First-principles data

Formula & Symmetry & System & Method & Remark & Result \\
\hline
tetragonal ZrGe2 & I4/mmm & - & PBEsol & - & average DOS within approximately ±0.2 eV of the Fermi level 0.989 states/eV per atom; mean Fermi speed 3.897 10⁵ m/s; relative energy vs. the P6222 polymorph 192.1 meV/atom \\
Hf2NbTl & Cmcm & - & optPBE-vdW & - & average DOS within approximately ±0.2 eV of the Fermi level 0.921 states/eV per atom \\
hexagonal Mn2C & P6_3/mmc & in the Mn2N lattice & HISS & - & average DOS within approximately ±0.2 eV of the Fermi level 0.352 states/eV per atom; isotropic shear modulus μ (Hill approximation) 197.1 GPa; Young's modulus (Voigt–Reuss–Hill average) 482.4 GPa; elastic stiffness c11 510.5 GPa; elastic stiffness c12 161.1 GPa; elastic stiffness c13 134.2 GPa \\
tetragonal CaIn2Sb & P4/mmm & P = 4.5 GPa & LDA & - & average DOS within approximately ±0.2 eV of the Fermi level 0.440 states/eV per atom \\
trigonal Ni2PdCuSn4 & P-3m1 & - & r2SCAN & - & average DOS within approximately ±0.2 eV of the Fermi level 0.470 states/eV per atom; isotropic shear modulus μ (Hill approximation) 46.00 GPa; Young's modulus (Voigt–Reuss–Hill average) 121.7 GPa; elastic stiffness c11 157.8 GPa; elastic stiffness c12 92.92 GPa; elastic stiffness c13 90.48 GPa \\
tetragonal SrPd2SnP & I4mm & (001) biaxial strain, ε = +1.2% & r2SCAN & - & average DOS within approximately ±0.2 eV of the Fermi level 0.401 states/eV per atom; elastic strain energy 1.804 meV/atom; average in-plane stress (σxx + σyy)/2 (tensile > 0) 1.268 GPa \\
rhombohedral Zr5Al2B3 & R-3m & in the Zr5Al2C3 lattice & PBEsol & - & average DOS within approximately ±0.2 eV of the Fermi level 0.809 states/eV per atom \\
WNb & Cmmm & - & SCAN & - & average DOS within approximately ±0.2 eV of the Fermi level 0.622 states/eV per atom; mean Fermi speed 7.556 10⁵ m/s \\
tetragonal Nb5MoCo4 & P4/mmm & (001) biaxial strain, ε = -1.5% & LDA & - & average DOS within approximately ±0.2 eV of the Fermi level 1.201 states/eV per atom \\
Cr3Si-type Mo3Pt & - & P = 10 GPa & mBEEF & - & average DOS within approximately ±0.2 eV of the Fermi level 0.947 states/eV per atom \\
tetragonal UCo2Ge2 & I4/mmm & ε_biax = +2.4% in the (001) plane, all other strains zero & r2SCAN & - & average DOS within approximately ±0.2 eV of the Fermi level 1.113 states/eV per atom; spin polarization P close to the Fermi level 45.10 %; highest spin moment of any atom 2.354 μ_B \\
tetragonal NbMo7 & P4/mmm & sheared by +1.2% between the [100] and [001] axes & PBEsol & - & average DOS within approximately ±0.2 eV of the Fermi level 0.547 states/eV per atom; elastic strain energy 0.721 meV/atom; shear stress component 1.226 GPa \\
rhombohedral Co4Pd & R-3m & - & HSE06 & - & average DOS within approximately ±0.2 eV of the Fermi level 0.514 states/eV per atom; spin polarization P close to the Fermi level -57.98 %; highest spin moment of any atom 2.084 μ_B \\
hexagonal AuCuFe2O4 & P-6m2 & (0001) biaxial strain, ε = +2.4% & PBEsol & doubtful: it relaxed to a cell whose proportions differ from the given one's by over 8% & average DOS within approximately ±0.2 eV of the Fermi level 0.920 states/eV per atom; spin polarization P close to the Fermi level -94.92 %; highest spin moment of any atom 0.977 μ_B; elastic strain energy 8.362 meV/atom; average in-plane stress (σxx + σyy)/2 (tensile > 0) 5.504 GPa \\
tetragonal V2MoAl & P4_2/mmc & -0.5% uniaxial deformation along [110] & rSCAN & - & average DOS within approximately ±0.2 eV of the Fermi level 1.365 states/eV per atom \\
hexagonal V2CrN & P6_3/mmc & - & r2SCAN & doubtful: a missing or small moment may come from starting with too little spin, or none & average DOS within approximately ±0.2 eV of the Fermi level 0.977 states/eV per atom \\
cubic Co7Al & Fm-3m & (001) biaxial strain, ε = +0.8% & r2SCAN & - & average DOS within approximately ±0.2 eV of the Fermi level 0.663 states/eV per atom; spin polarization P close to the Fermi level -61.44 %; highest spin moment of any atom 1.879 μ_B; elastic strain energy 0.321 meV/atom; average in-plane stress (σxx + σyy)/2 (tensile > 0) 0.743 GPa \\
rhombohedral RbPrS2 & R-3m & (0001) biaxial strain, ε = +0.75% & PBEsol & - & average DOS within approximately ±0.2 eV of the Fermi level 2.128 states/eV per atom; mean Fermi speed 0.413 10⁵ m/s; spin polarization P close to the Fermi level 100 %; highest spin moment of any atom 1.910 μ_B \\
orthorhombic Mo3Pt5 & Pmm2 & [100] axis strained by +3.6%, remaining dimensions unchanged & SG4 & - & average DOS within approximately ±0.2 eV of the Fermi level 0.865 states/eV per atom \\
cubic YGa3 & Pm-3m & (001) biaxial strain, ε = -2% & LDA & - & average DOS within approximately ±0.2 eV of the Fermi level 0.400 states/eV per atom; mean Fermi speed 7.270 10⁵ m/s; elastic strain energy 9.183 meV/atom; average in-plane stress (σxx + σyy)/2 (tensile > 0) -3.980 GPa \\
trigonal Sn2PtTe6 & P-3m1 & - & HSE06 & - & average DOS within approximately ±0.2 eV of the Fermi level 0.225 states/eV per atom \\
hexagonal CeCu2Al3 & P6/mmm & - & HSE06 & - & average DOS within approximately ±0.2 eV of the Fermi level 0.233 states/eV per atom; spin polarization P close to the Fermi level 3.41 %; highest spin moment of any atom 0.985 μ_B \\
orthorhombic Cu2GeSe3 & Imm2 & - & EV93 & - & average DOS within approximately ±0.2 eV of the Fermi level 0.135 states/eV per atom \\
tetragonal Sc4BP2 & I4/mmm & - & SCAN+rVV10 & - & average DOS within approximately ±0.2 eV of the Fermi level 0.568 states/eV per atom \\
cubic LaPd5 & F-43m & - & HSE06 & - & average DOS within approximately ±0.2 eV of the Fermi level 0.536 states/eV per atom; isotropic shear modulus μ (Hill approximation) 31.67 GPa; Young's modulus (Voigt–Reuss–Hill average) 87.65 GPa; elastic stiffness c11 160.9 GPa; elastic stiffness c12 108.2 GPa; elastic stiffness c44 35.77 GPa \\
monoclinic NbMo2S3Te2Se & Cm & - & HSE06+D3(BJ) & - & average DOS within approximately ±0.2 eV of the Fermi level 0.220 states/eV per atom \\
trigonal ordered TaW0.5Mo0.5N2 & P3m1 & - & r2SCAN & - & average DOS within approximately ±0.2 eV of the Fermi level 0.294 states/eV per atom \\
Nd2MnReSn2 & P-4m2 & - & BEEF-vdW & - & average DOS within approximately ±0.2 eV of the Fermi level 1.540 states/eV per atom; spin polarization P close to the Fermi level 49.98 %; highest spin moment of any atom 3.165 μ_B \\
Sn2GeSiN4 & I-42m & - & r2SCAN & - & average DOS within approximately ±0.2 eV of the Fermi level 0.311 states/eV per atom \\
tetragonal ordered Ge0.5SiSn0.5C & I-4m2 & - & vdW-DF-cx & - & average DOS within approximately ±0.2 eV of the Fermi level 0.173 states/eV per atom \\
monoclinic Sr2Pt6Si & C2/m & - & HSE06 & - & average DOS within approximately ±0.2 eV of the Fermi level 0.247 states/eV per atom \\
3R-NbS2 & R3m & at 4 GPa & rev-vdW-DF2 & - & average DOS within approximately ±0.2 eV of the Fermi level 0.889 states/eV per atom; mean Fermi speed 2.508 10⁵ m/s \\